## Sr2CoO4 (space group I4/mmm)
DFT-r2SCAN results
largest atomic moment: 1.91 μB
magnetisation: 0.27 T
size of the spin polarisation at Fermi level: 33 %